Computed values

crystal  space group  functional  remark  enthalpy of formation [eV/atom]
La<sub>3</sub>SSb<sub>2</sub>  P-3m1, no. 164  hybrid DFT (HSE06)  -  -1.77
BaBiLi  P-6m2, no. 187  AM05  -  -0.78
Gd3CuAg2O6  C2/m  DFT (PBEsol)  -  -2.26
CGe<sub>3</sub>O<sub>8</sub>  C2, no. 5  DFT (r2SCAN)  -  -1.50
AgLaTe  P4/nmm, no. 129  hybrid DFT (HSE06)  -  -1.04
Pd<sub>3</sub>Ti<sub>2</sub>  C2/m, no. 12  DFT (r2SCAN)  -  -0.59
Au₂MgSiTe₄  I4̄  DFT (r2SCAN)  -  -0.26
Ag<sub>2</sub>CdMgSc<sub>2</sub>Te<sub>6</sub>  P1, no. 1  DFT-LDA  doubtful: it includes the strain energy of another functional's geometry  -0.56
HgP<sub>4</sub>Sn<sub>2</sub>Zn  I-4, no. 82  hybrid DFT (HSE06)  -  -0.14
AgGaTa  P4/nmm, no. 129  AM05  doubtful: it includes the strain energy of another functional's geometry  -0.01
GeSnSr<sub>4</sub>  R-3m, no. 166  hybrid DFT (HSE06)  doubtful: it includes the strain energy of another functional's geometry  -0.61
MoIrGe  F-43m  PET-MAD-S 1.6 (machine-learned potential)  -  -0.16
MgP<sub>2</sub>Zn<sub>2</sub>  P-3m1, no. 164  SevenNet-l3i5 (machine-learned potential)  -  -0.39
Ca<sub>2</sub>CdSr  P4mm, no. 99  hybrid DFT (HSE06)  doubtful: it includes the strain energy of another functional's geometry  -0.15
AuGa<sub>3</sub>Mg<sub>2</sub>  Pmm2, no. 25  r2SCAN+rVV10  -  -0.24
Ge2SSe2Te  P3m1  hybrid DFT (HSE06)  doubtful: it includes the strain energy of another functional's geometry  -0.05